{"compound": "amorphous InGaZnO₄ with 6.9×10¹⁴ OH/cm²", "system": "bis(ethylcyclopentadienyl)ruthenium adsorbed, in-plane cell area 1.16 nm², pressure of the gas 10 Pa", "method": "transition-state theory on HSE06-D3(BJ)//r²SCAN+rVV10", "remark": "not checked against measurements; crowded by its periodic images; one patch of a glass that a learned potential made; the slab has a lower form", "log10 of the equilibrium fractional coverage by the intact molecule, ignoring reactions (250 °C)": -1.6}
{"compound": "amorphous SiO₂ with a surface F density of 4.1 nm⁻²", "system": "reaction HfCp(NMe2)3 → Hf(C5H5)(NMe2)2* + NMe2* (opening one of the surface's Si-O bonds; HfCp(NMe2)3 = (cyclopentadienyl)tris(dimethylamido)hafnium), lateral cell area: 1.45 nm²", "method": "HSE06-D3(BJ)//r²SCAN+rVV10", "remark": "not checked against measurements; one patch of a glass that a learned potential made; the slab has a lower form", "reaction energy (from the separated reactants to the adsorbed products) [eV]": -1.73}